Simulation summary

At the r2SCAN level, Ga2Co4FeV (R-3m, #166) shows a bulk modulus B of 196 GPa.

At the r2SCAN level, NiMg2P (Amm2, #38) shows a bulk modulus B of 81 GPa.

At the r2SCAN level, RbAuS2O8 (P-1, #2) shows a bulk modulus B of 23 GPa.

According to r2SCAN, NiLaGe2 (Cmcm, #63) has a bulk modulus B of 101 GPa.

According to r2SCAN, Zn5Ti4Hf (P4/mmm, #123) has a bulk modulus B of 118 GPa.

At the r2SCAN level, K2Zn(H2P2O7)2·2H2O (P-1, #2) shows a bulk modulus B of 25 GPa.

According to r2SCAN, RbCrUO9N (P21/c, #14) has a bulk modulus B of 21 GPa.

According to r2SCAN+U, Sr2CrTaO6 (Fm-3m) has a bulk modulus B of 182 GPa.

At the r2SCAN level, Ru2MgY3 (P4/mmm, #123) shows a bulk modulus B of 68 GPa.

According to r2SCAN, BaCs2P2O6 (R-3m, #166) has a bulk modulus B of 57 GPa.

According to r2SCAN, Ga3Zr4 (P6/mmm, #191) has a bulk modulus B of 116 GPa.

At the r2SCAN level, RuMg4La (Pmma, #51) shows a bulk modulus B of 45 GPa.

According to r2SCAN, Al3IrY2 (P63/mmc, #194) has a bulk modulus B of 112 GPa.

According to r2SCAN, wittichenite (Cu3BiS3) has a bulk modulus B of 43 GPa.

At the r2SCAN level, CaCuAu4Zn2 (R-3m) shows a bulk modulus B of 82 GPa.

At the r2SCAN level, In2AuCuPd2Zr2 (P-4m2, #115) shows a bulk modulus B of 142 GPa.

According to r2SCAN, GaPt2Sb (P-6m2, #187) has a bulk modulus B of 152 GPa.

At the r2SCAN level, PtRuZr6 (I4/mmm, #139) shows a bulk modulus B of 122 GPa.

According to r2SCAN, Zr2Mn5B4 (Fmmm) has a bulk modulus B of 163 GPa.

At the r2SCAN level, CoReB (Pnma, #62) shows a bulk modulus B of 374 GPa.

According to r2SCAN+U, VGaO3 (Cmcm, #63) has a bulk modulus B of 205 GPa.

At the r2SCAN+rVV10 level, Ga2MgTe4 (I-4, #82) shows a bulk modulus B of 32 GPa.

According to r2SCAN, NbTiCAs (P63mc, #186) has a bulk modulus B of 199 GPa.

According to r2SCAN+rVV10, Ir2Sr3Ba (C2/m, #12) has a bulk modulus B of 24 GPa.

At the r2SCAN level, Mn12Hf2P7 (P-6, #174) shows a bulk modulus B of 103 GPa.

According to r2SCAN, NiPd3Cu4 (P4/mmm) has a bulk modulus B of 176 GPa.

At the r2SCAN level, GeSi2S6 (C2/c, #15) shows a bulk modulus B of 28 GPa.

According to r2SCAN, FeHfB4 (Cmmm, #65) has a bulk modulus B of 235 GPa.

At the r2SCAN level, Co6ZrAs4 (P-6m2, #187) shows a bulk modulus B of 169 GPa.

At the r2SCAN level, ZnSr4 (I4/m, #87) shows a bulk modulus B of 15 GPa.

According to r2SCAN+U, Ti4MnNiZnMgO12 (P1, #1) has a bulk modulus B of 186 GPa.

According to r2SCAN, TiTa3Cr8 (R3m) has a bulk modulus B of 248 GPa.